DFT results

According to DFT-HSE06, Fe2NScW (#123) has a calculated band gap of 0.0 eV.
According to PBEsol+SOC, RhPdAg4 (Pmmm) has a calculated band gap of 0.0 eV.